DFT results

1. AgHg2BS4 in Pmn2_1, orthorhombic, electron carriers: r²SCAN + SOC thermopower S with 1e+18 carriers/cm³ at 600 K -344 uV/K, thermopower S with 1e+19 carriers/cm³ at 600 K -164 uV/K, thermopower S with 1e+20 carriers/cm³ at 600 K -54 uV/K
2. Ba2EuSbO6 in Fm-3m, cubic: DFT (r2SCAN) calculated lowest direct bandgap 0.52 eV, calculated band-gap energy (incl. SOC) 0.41 eV